First-principles data

ordered In0.5Ga0.25Al0.25N (11-20) [#156], 5.1 Å thick; PBE; electron affinity: 4.59 eV
ordered AlAs0.25P0.75 [#215]; AM05; hole mass (harmonic mean over directions): 0.304 m_e
hcp Co [P63/mmc], Ni substituting for Co, 1 in 36; MACE-MPA-0 (machine-learned potential); substitution energy: -0.01 eV
RuRh2CoAl4 (110) [#99], 6.2 Å thick; r2SCAN; density of states within about 0.2 eV of the Fermi level: 0.575 states/eV per atom
NbSn2Se6 [#12]; PBE+D3(BJ); formation energy: -0.47 eV per atom
NiCu5 [C2/m], (010) surface, 15.1 Å film; LDA (remark: doubtful: it includes the strain energy of another functional's geometry); surface energy: 2.15 J/m²
Ti2GeO6 [#21]; PBE; mean electronic relative permittivity: 3.238; long-wavelength refractive index (mean over directions): 1.800
CoCu [#194]; PBE; lattice constant a: 2.495 Å; lattice constant c: 8.473 Å; density: 8.906 g/cm³; mean distance to the nearest neighbour: 2.495 Å; shortest distance between two atoms: 2.495 Å
RuVO4 (100) [#65], 13.0 Å thick; SevenNet-l3i5 (machine-learned potential); surface energy: 1.01 J/m²
FeB-type TiSi, Ge incorporated on the Si sublattice (Ge(Si)), 1 in every 16 substituted; r2SCAN (remark: doubtful: it includes the strain energy of another functional's geometry); substitution energy: 0.39 eV
AgP2 (001) [#14], 14.5 Å thick; r2SCAN+D4; electron affinity: 4.95 eV
BaHf3O6 [#160]; LAK; calculated band gap: 0.00 eV
ordered Zr0.5Ti0.5C [#123], neutral Zr antisite on the Ti site (Zr(Ti)), 32-atom supercell, elemental reference states; MACE-MPA-0 (machine-learned potential); formation energy: -0.26 eV
chalcopyrite ZnGeP2 [I-42d], (110) surface, 5.8 Å film; PET-OMat-S+D3(BJ) (machine-learned potential); surface energy: 1.05 J/m²
B2 RuAl [#221], neutral Al-site vacancy (V(Al)), in the aluminum-rich limit, using a cell of 32 atoms; PBEsol; formation energy: 4.59 eV
tr3-CaSi2, neutral Ca-site vacancy (V(Ca)), periodic cell with 48 atoms; r2SCAN; mean outward shift of the defect site's first shell of neighbours: -0.001 Å; largest shift of a host atom: 0.100 Å
ordered Ga0.5ScAl0.5BN3 [#8]; PBEsol (remark: doubtful); hole mass (harmonic mean over directions): 0.771 m_e
ordered Cd0.2Mg0.5Zn0.3Te [#6]; SevenNet-l3i5 (machine-learned potential); bulk modulus: 36 GPa
AlN, (110) slab, ~9 Å thick; PBEsol; lattice constant a: 2.859 Å; lattice constant b: 4.044 Å; mean distance to the nearest neighbour: 1.943 Å; height between the outermost atoms: 7.075 Å
ordered Zr0.5Ti0.5S1.5Se0.5 [#156], Sb incorporated on the S sublattice (Sb(S)) (site 3 of 3), 1 in every 12 substituted; HSEsol (remark: doubtful: the step to a band edge, which was taken from another method's bands, may not hold here); calculated gap between filled and empty levels: 0.000 eV
ordered Sn0.5Ge0.5O2 [#14], In incorporated on the Sn sublattice (In(Sn)), x_In = 25%; PBE+D3 (remark: doubtful); net spin moment of the cell: 0.056 μB; largest spin moment on one atom: 0.016 μB
MgZn5O6 [#157]; MACE-MPA-0 (machine-learned potential); lowest optical phonon at the zone centre (negative if imaginary): 98.88 cm⁻¹
ordered In0.6Al0.4P0.8Sb0.2 (010) [#8], 4.1 Å thick; HSE06@PBE; electron affinity: 3.61 eV
ordered PbTe0.25S0.25Se0.5 [#139]; PBEsol; volume: 29.0 Å³ per atom
delta-TiH2 (111), 12.8 Å thick; optB88-vdW; work function: 4.35 eV
Al4GeO8 (001) [#12], 15.1 Å thick; vdW-DF-cx; electron affinity: 4.78 eV
Ge3C (10-10) [#186], 15.6 Å thick; LDA; density of states within about 0.2 eV of the Fermi level: 0.188 states/eV per atom
CdZnSb3I (010) [#9], 10.0 Å thick; PET-MAD-S 1.6+D3(BJ) (machine-learned potential); surface energy: 0.71 J/m²
ordered Bi2Se1.5Te1.5 [#8], Sb incorporated on the Bi sublattice (Sb(Bi)) (site 3 of 4), 1 in every 12 substituted; HSE06; calculated widest gap near the Fermi level: 0.461 eV; calculated gap between filled and empty levels: 0.461 eV
SiC (11-20) [#187], 9.3 Å thick; vdW-DF; electron affinity: 4.25 eV [lab value: SiC (4H, P63mc): electron affinity 3.1 eV]
ZrO2 [P42/nmc], (100) surface, 3.6 Å film; PET-OMat-S (machine-learned potential); surface energy: 0.81 J/m² [lab value: ZrO2 (tetragonal, P42/nmc): mean surface energy 0.9 J/m² (powder, nanostructure, surface enthalpy, nanocrystalline, area from XRD crystallite size, oxide melt solution calorimetry)]
MAX-phase Ti2CGe; r2SCAN; density of states within about 0.4 eV of the Fermi level: 0.397 states/eV per atom